Task: estimate the rMS-RPBEl result for UCuSb2(100) (P4/nmm) (4.3 Å film).
Answer: vacuum work function 4.37 eV